amorphous In-Ga-Zn oxide (In:Ga:Zn = 1:2:1), O atom (neighbours Ga at 1.81 Å (which has 4 O), In at 2.10 Å (5 O), In at 2.19 Å (6 O); 2.87 Å from the defect) at an O vacancy (charge +2; the missing O was bonded to 1 In, 1 Ga and 1 Zn; nearest metals Zn at 2.1 Å, Ga at 2.7 Å, In at 2.9 Å, Zn at 3.4 Å and Ga at 3.5 Å), 1 eV broadening, energy scale calibrated to ZnO's measured peak | r2SCAN with half a core hole (remark: such values missed their lab check; a learned potential made the glass; includes a lasting rearrangement of the glass) | onset of the O K-edge absorption (where the cross-section reaches 0.25 Mb): 531.77 eV | centroid of the O K-edge absorption (over 528 to 548 eV): 538.70 eV | peak energy of the O K-edge absorption (1st of 3 peaks): 534.9 eV | peak energy of the O K-edge absorption (2nd of 3 peaks): 539.2 eV | peak energy of the O K-edge absorption (3rd of 3 peaks): 545.1 eV
aqueous oxidation of the Si-Si bond of Si(SiH3)2(OH)-SiH3 (a cluster model of silicon) by H2O2 with H3O⁺, one-step oxidation mechanism, with 3 additional explicit waters, etchant as a preformed complex at 1 M | PBE0-D3(BJ)/SMD//B3LYP-D4 (remark: this method missed its lab check) | Gibbs energy of the reactant complex relative to the separated reactants (25 °C): 10.4 kJ/mol | Gibbs energy of the transition state relative to the separated reactants (2 Si-O bonds form, Si-Si breaks, O-O breaks and 3 H transfers, 25 °C): 102.1 kJ/mol | Gibbs energy of the product complex relative to the separated reactants (25 °C): -492.5 kJ/mol
O interstitial in 10:1:1 (In:Ga:Zn) amorphous In-Ga-Zn oxide, site with a peroxide configuration at q = 0, O–Ga = 1.87 Å and O–In = 2.24 Å on one O, O–In = 2.21 and 2.30 Å on the other | HSE06 (relaxed in HSE06) (remark: a learned potential made the glass; not checked against measurements, and a related check on crystals missed; the RPA puts such levels lower in energy; one site in one model) | transition level below conduction band (0/-2): 0.34 eV
SiClF(ads) → SiF(ads) + Cl(ads) on Si-terminated TaSi$_{2}$(10$\bar{1}$2) | RPBE//rev-vdW-DF2 (remark: not checked against measurements) | reaction energy (each species adsorbed separately): -0.40 eV
adsorbed Co 3-mer on O-modified Ru(0001) (2×2 adlayer, θ = 1/4, hcp threefold sites), lowest-energy isomer identified, without surface reaction | r2SCAN+rVV10 (remark: this method missed its lab check; rests on an intact structure that is metastable against reacting with the surface; the program warned about an electronic state; the slab's magnetism may be an artefact) | energy to detach one atom as an isolated adatom: 1.13 eV
phosphorus–yttrium neutral-atom pair in isolation, lowest state found, E(AB) − E(A) − E(B) | scalar-relativistic r2SCAN (remark: not checked against measurements) | interaction energy (0.5 Å apart): 1155.0 eV | interaction energy (0.6 Å apart): 651.2 eV | interaction energy (0.7 Å apart): 401.8 eV | interaction energy (0.8 Å apart): 264.5 eV | interaction energy (0.9 Å apart): 176.2 eV | interaction energy (1 Å apart): 116.5 eV
Mo(CO)6 adsorbate on a bare β-Mo2N(001) slab, coverage 0.69 per nm², intact | r2SCAN+rVV10 (remark: the surface is metastable, as it has a lower form; at best metastable, as a reacted form is lower in r2SCAN+rVV10) | net Bader charge on the adsorbate: -2.70 e | work function change on adsorption: 0.89 eV
gaseous SiCl3OC(CH3)(CHC(CH3)(O)), 10 Pa in a N$_{2}$ background of 100 Pa | unimolecular rate theory on PBE0-D3(BJ) (remark: the same calculation in ωB97M-V missed its lab check on main-group rates; faster routes may be missing) | log10 of the total one-step unimolecular decomposition rate in s⁻¹ (100 °C): -28.9 | log10 of the total one-step unimolecular decomposition rate in s⁻¹ (200 °C): -19.5 | log10 of the total one-step unimolecular decomposition rate in s⁻¹ (300 °C): -13.2 | log10 of the total one-step unimolecular decomposition rate in s⁻¹ (400 °C): -8.5 | temperature at which the total one-step unimolecular decomposition rate reaches 0.01 s⁻¹: 600 °C
reaction Mo(CH2CHCH2)Cp(CO)2* → Mo(cyclo[CCHCHCHCH])(CH2CHCH2)(CO)2* + H* on Mo(110) precovered with 1.7 (Cp) per nm², surface cell area 1.75 nm² | optB88-vdW//rev-vdW-DF2 (remark: the same calculation in rev-vdW-DF2 missed its lab check on clean surfaces' barriers) | energy of the transition state relative to the gas-phase reactant: -3.48 eV | energy of the transition state less that on the clean surface, both relative to the gas: 0.32 eV
Al(C2H5)2(hfac) adsorbed on Al-terminated θ-CuAl2(001), hfac: hexafluoroacetylacetonate | detailed balance with unit sticking on optB88-vdW//rev-vdW-DF2 (remark: the same calculation in rev-vdW-DF2 missed its lab check on binding energies) | log10 of the desorption rate constant in s⁻¹ (200 °C): -9.6 | log10 of the desorption rate constant in s⁻¹ (300 °C): -4.4 | log10 of the desorption rate constant in s⁻¹ (400 °C): -0.8
Pca2₁ HfO$_{2}$ with 3.12% Ca on cation sites, compensated by vacancies on 1.56% of O sites, biaxially strained (+3%) (001) film, single Hf$_{31}$CaO$_{63}$ SQS, coherent polarization reversal, O-crossing path through Pbcm (cation planes traversed) | r2SCAN+rVV10 (remark: this method missed its lab check; real films switch at far lower fields) | intrinsic coercive field from the path's steepest slope (forward): 17.1 MV/cm | intrinsic coercive field from the path's steepest slope (backward): 17.0 MV/cm
bare CoSi$_{2}$(111) slab whose topmost trilayer is Si–Co–Si, C atom (bonded to 4 Si of the surface) of reacted CF (split into C (on Si) and F (on Si)), areal coverage of 0.91 per square nanometer | PBEsol ΔSCF on r2SCAN+rVV10 geometries (remark: its lab check passed, but had no case like this; other products may be lower) | core-level C 1s binding energy (from the Fermi level, calibrated to one measured line): 282.93 eV